Calculated properties

[hybrid DFT (HSE06)] α-quartz silica, Zr_Si-B_Si associate, ground-state structure at each charge state q (remark: the supercell may bias an open shell's anisotropy; not checked against measurements): ΔEf (q = 0) at a hydrostatic volume change ΔV/V0 = -1.5% = 22 meV, ΔEf (q = 0) at a hydrostatic volume change ΔV/V0 = +1.5% = -21 meV, E_form(ε_biax = -2%) − E_form(ε_biax = 0), (001) plane, q = 0 = 32 meV, change in defect formation energy at -1% strain under uniaxial stress along [100] for charge state 0, most favorable orientation = -48 meV, change in defect formation energy at +1% strain under uniaxial stress along [100] for charge state 0, most favorable orientation = -46 meV
[hybrid DFT (HSE06)] o-hafnium oxide (space group Pca21, orthorhombic), Zr_Hf-Mg_Hf associate, ground-state structure at each charge state q (remark: not checked against measurements): variation in defect formation energy with Fermi level at the top of the valence band, charge state -2, isotropic volume change of -1.5% = 58 meV, variation in defect formation energy with Fermi level at the top of the valence band, charge state -2, isotropic volume change of +1.5% = -60 meV, change in defect formation energy at -2% biaxial strain in the (001) plane for charge state -2, with the Fermi level at the VBM = -20 meV, change in defect formation energy at +2% biaxial strain in the (001) plane for charge state -2, with the Fermi level at the VBM = -77 meV, change in defect formation energy at -1% strain under uniaxial stress along [100], charge state -2, Fermi level at the VBM = -30 meV, change in defect formation energy at +1% strain under uniaxial stress along [100], charge state -2, Fermi level at the VBM = 23 meV
[hybrid DFT (HSE06)] GaN (gallium nitride), Be_i-Li_Ga associate, ground-state structure at each charge state q (remark: not checked against measurements): variation in defect formation energy with Fermi level at the top of the valence band, charge state +1, isotropic volume change of -1.5% = 40 meV, variation in defect formation energy with Fermi level at the top of the valence band, charge state +1, isotropic volume change of +1.5% = -43 meV, change in defect formation energy at -2% biaxial strain in the (001) plane for charge state +1, with the Fermi level at the VBM = 134 meV, change in defect formation energy at +2% biaxial strain in the (001) plane for charge state +1, with the Fermi level at the VBM = -32 meV, formation energy at -1% strain under [100] uniaxial stress relative to the unstrained crystal, charge state +1, energetically most favourable orientation, Fermi level at the valence band maximum = 24 meV, formation energy at +1% strain under [100] uniaxial stress relative to the unstrained crystal, charge state +1, energetically most favourable orientation, Fermi level at the valence band maximum = -14 meV